First-principles data

Q: What does r2SCAN+rVV10 give for tetragonal Ga3Zn2Pt3LiK (P4/nmm)?
A: The area-weighted mean surface energy from the Wulff construction is 0.45 J m-2, the Wulff area fraction of the main facet family is 71 %, the flatness of the Wulff polyhedron is 4.58, the elongation ratio of the Wulff shape is 1 and the formation energy E_f of 5 nm NPs is -0.429 eV/atom.

Q: What does r²SCAN give for monoclinic Sc2S3 (C2/m)?
A: The area-weighted mean surface energy from the Wulff construction is 0.46 J m-2, the Wulff area fraction of the main facet family is 45 %, the flatness of the Wulff polyhedron is 2.15, the elongation ratio of the Wulff shape is 1.19, the degree of sphericity of the equilibrium crystal habit is 0.82 and the formation energy E_f of 5 nm NPs is -2.041 eV/atom.

Task: estimate the r2SCAN+rVV10 result for tetragonal Ta25CsTe6Se4 (P4).
Answer: area-weighted mean surface energy from the Wulff construction 0.42 J m-2, Wulff area fraction of the main facet family 79 %, flatness of the Wulff polyhedron 7.37, elongation ratio of the Wulff shape 1, degree of sphericity of the equilibrium crystal habit 0.51 and formation energy E_f of 5 nm NPs -0.176 eV/atom

Task: estimate the r2SCAN+rVV10 result for monoclinic SnTa3CsSb2 (C2/m).
Answer: area-weighted mean surface energy from the Wulff construction 0.42 J m-2, Wulff area fraction of the main facet family 75 %, flatness of the Wulff polyhedron 5.91, elongation ratio of the Wulff shape 1.06, degree of sphericity of the equilibrium crystal habit 0.57 and formation energy E_f of 5 nm NPs -0.178 eV/atom

Task: estimate the r²SCAN result for Na2TiTaAl4 (P4/mmm) (face: (0 0 1)).
Answer: area-weighted mean surface energy from the Wulff construction 0.76 J m-2, Wulff area fraction of the main facet family 44 %, flatness of the Wulff polyhedron 2.1, elongation ratio of the Wulff shape 1, degree of sphericity of the equilibrium crystal habit 0.85 and formation energy E_f of 5 nm NPs 0.066 eV/atom

Q: What does r²SCAN give for trigonal Au2Pt (P-3m1) (face: (0 0 1))?
A: The area-weighted mean surface energy from the Wulff construction is 1.11 J m-2, the flatness of the Wulff polyhedron is 1.11, the elongation ratio of the Wulff shape is 1, the degree of sphericity of the equilibrium crystal habit is 0.92, the formation energy E_f of 5 nm NPs is 0.164 eV/atom and the proportion of the equilibrium crystal habit covered by {0001} faces is 23 %.

Q: What does r²SCAN give for tetragonal NbSrO3 (I4/mcm)?
A: The area-weighted mean surface energy from the Wulff construction is 1.34 J m-2, the Wulff area fraction of the main facet family is 40 %, the flatness of the Wulff polyhedron is 1, the elongation ratio of the Wulff shape is 1.01, the degree of sphericity of the equilibrium crystal habit is 0.96 and the formation energy E_f of 5 nm NPs is -2.957 eV/atom.

Q: What does r²SCAN give for tetragonal Zr2Se (P4/nmm)?
A: The area-weighted mean surface energy from the Wulff construction is 0.60 J m-2, the Wulff area fraction of the main facet family is 68 %, the flatness of the Wulff polyhedron is 3.95, the elongation ratio of the Wulff shape is 1, the degree of sphericity of the equilibrium crystal habit is 0.66 and the formation energy E_f of 5 nm NPs is -0.839 eV/atom.

Task: estimate the r²SCAN result for CaTh3C2 (I4/mmm) (face: (0 0 1)).
Answer: area-weighted mean surface energy from the Wulff construction 0.91 J m-2, Wulff area fraction of the main facet family 27 %, flatness of the Wulff polyhedron 1, elongation ratio of the Wulff shape 1.07, degree of sphericity of the equilibrium crystal habit 0.94 and formation energy E_f of 5 nm NPs 0.056 eV/atom

Task: estimate the r²SCAN result for monoclinic KY2C4N7 (P21/m).
Answer: area-weighted mean surface energy from the Wulff construction 0.32 J m-2, Wulff area fraction of the main facet family 60 %, flatness of the Wulff polyhedron 2.73, elongation ratio of the Wulff shape 1.57 and formation energy E_f of 5 nm NPs -0.740 eV/atom

Q: What does r²SCAN give for V3B4S (P-6m2)?
A: The area-weighted mean surface energy from the Wulff construction is 1.50 J m-2, the flatness of the Wulff polyhedron is 2.08, the elongation ratio of the Wulff shape is 1, the degree of sphericity of the equilibrium crystal habit is 0.85 and the formation energy E_f of 5 nm NPs is -0.707 eV/atom.

Q: What does GGA-PBEsol give for tetragonal Re2Ca2NaCsO10 (P4/nmm)?
A: The area-weighted mean surface energy from the Wulff construction is 0.17 J m-2, the Wulff area fraction of the main facet family is 63 %, the flatness of the Wulff polyhedron is 4.45, the elongation ratio of the Wulff shape is 1, the degree of sphericity of the equilibrium crystal habit is 0.66 and the formation energy E_f of 5 nm NPs is -2.176 eV/atom.